Simulation summary

LAK gives L12 Zr3Al (relaxed using the r2SCAN functional) a mean Fermi velocity vF of 4.05 ×10⁵ m/s.
r²SCAN+rVV10//rev-vdW-DF2 gives the reaction OSiO* → SiO* + O* on Ir(211) (remark: the same calculation in rev-vdW-DF2 missed its lab check) a transition-state energy relative to the adsorbed reactant of 1.53 eV.
rev-vdW-DF2 on r²SCAN+rVV10 geometries gives the reaction Si-O + H2O → Si-OH + H-O of one molecule with one Si-O bond in B- and P-doped silica glass with B:P:Si = 3:2:14 (simulated as Si28B6P4O75) (mean of representative bonds, n = 3) (remark: the same calculation in r2SCAN+rVV10 missed its lab check on reaction energies; the glass is a bond-switching model) a ΔE_rxn (vs. free molecule + empty glass, negative = favourable) of 0.24 eV.
r²SCAN on HSE06 geometries gives a Cu substitutional on Zn neighboring a Zn-site vacancy (Cu_Zn–V_Zn) in B4 ZnO (charge +1, spin 2, about C1 symmetry, nucleus: O with 3 Zn at 1.90 to 1.91 Å, 3.77 Å from the atom with the most spin) (remark: the ground state is unsure; sensitive to the k-mesh; in a test radical the isotropic part was over 25% off the all-electron value) a ¹⁷O Fermi contact term of -6.09 MHz and an electron–nuclear dipolar coupling constant T for ¹⁷O (A∥ = A_iso + 2T) of -6.42 MHz.
DFT-HSE06 predicts that Ti on Sn's site in rutile SnO2 (P42/mnm) (charge +1, spin 1/2, about C2v symmetry, nucleus: Ti with 6 O at 1.85 to 2.21 Å, part of the defect, 2.21 Å from the atom with the most spin) (remark: transition-metal guests' couplings missed their lab check) has an A_iso(⁴⁷Ti) of 2.34 MHz and a ⁴⁷Ti anisotropic hyperfine coupling b (A∥ = a + 2b) of -0.12 MHz.
r²SCAN+rVV10//rev-vdW-DF2 gives the reaction Ni(acac)2(g) + Si2H6(g) → NiSi2(s) + 2 CH3C(O)CHCCH2(g) + 2 H2(g) + 2 H2O(g) (acac: acetylacetonate) (remark: this method missed its lab check, putting depositions too far uphill) an E_elec(products) − E_elec(reactants) of 2.26 eV, a reaction free energy at 200 °C with each gas at 1 bar of -0.82 eV, a reaction free energy at 300 °C with each gas at 1 bar of -1.43 eV and a reaction free energy at 400 °C with each gas at 1 bar of -2.03 eV.
harmonic transition-state theory on r²SCAN+rVV10//rev-vdW-DF2 gives the step MoO2Br2* + H* → MoO2Br* + HBr* on Mo3Si(110) with Si termination (remark: the same calculation in rev-vdW-DF2 missed its lab check on barriers; only an estimate, as no saddle converged) a log10(kf/s⁻¹) at 200 °C, per site at unit coverages of -3.0, a log10(kf/s⁻¹) at 300 °C, per site at unit coverages of 0.2, a log10(kf/s⁻¹) at 400 °C, per site at unit coverages of 2.5 and a base-10 logarithm of the per-site reverse rate constant in s⁻¹ at 300 °C and unit coverages of 8.4.
B2GP-PLYP-D3(BJ)//ωB97X-D3(BJ) gives the gas-phase dissociative ionization e⁻ + Ga(allyl)Me → Ga(allyl)⁺ + CH3 + 2 e⁻ (remark: not checked against measurements) a thermochemical threshold at 0 K of 8.40 eV.